{"formula": "ZnPd2Sc3", "sg": "No. 123", "xc": "LDA", "computed band gap [eV]": 0.00}
{"formula": "ZnCdMg2Se4", "sg": "No. 8", "xc": "evGW0@PBEsol", "computed band gap [eV]": 2.35}
{"formula": "RbCs3OBr2", "sg": "No. 71", "xc": "PBE0-1/3", "computed band gap [eV]": 3.08}
{"formula": "NiCo2Ru2Si10", "case": "(110) film, roughly 9 angstroms thick, using the ordered phase's crystallographic axes, outermost cobalt atoms replaced by tungsten", "xc": "HSE06", "computed band gap [eV]": 0.00}